DFT results

[DD-r²SCANH] zinc blende beryllium sulfide: calculated widest gap near the Fermi level = 4.689 eV, calculated gap between filled and empty levels = 4.689 eV [experiment: band gap 5.5 eV]
[DFT (PBEsol)] BaHSI (P63mc, no. 186), Ca-for-Ba substitution, 1 in 8: lattice constant a = 5.114 Å, lattice constant c = 11.11 Å, mean distance from the doped site to its 3 nearest neighbours = 2.811 Å, change in volume per atom = -2.702 %
[HSE06 hybrid DFT] Ti2CO (I41/amd, no. 141), N-for-C substitution, 1 in 8: substitution energy = -1.18 eV
[SCAN+rVV10] Ca3CoIn3Sn2 (P-62m, no. 189), Cd-for-Sn substitution, 1 in 6 (remark: doubtful: it includes the strain energy of another functional's geometry): substitution energy = 0.44 eV
[rVV10] In3Se2S (P3m1, no. 156): calculated gap between filled and empty levels = 0.065 eV
[DFT (PBEsol)] Zr3IrGa5 (P31m, no. 157), neutral Zr vacancy, 27-atom cell, from the pure elements: defect formation energy = 2.70 eV
[DFT (PBEsol)] Ru4Rh3 (P63/m, no. 176): bulk modulus = 325 GPa
[PET-OMat-S (machine-learned potential)] Ti4WIn3 (P4/mmm, no. 123), neutral W vacancy, 32-atom cell, from the pure elements: defect formation energy = 1.80 eV